First-principles data

Compound & Space group & System & Theory & Remark & E − E(P$\bar{3}$m1 order, 33% unlike pairs) [meV per atom] \\
\hline
Sn$_{2}$BaTe$_{3}$ & P$\bar{3}$m1 & P3m1 ordering, 17% unlike pairs & r²SCAN0 & doubtful: it includes the strain energy of another functional's geometry & -12.42 \\
Sn$_{3}$SeTe$_{2}$ & P3m1 & P3m1 ordering, 33% unlike pairs & GGA-PBEsol & - & 0.001 \\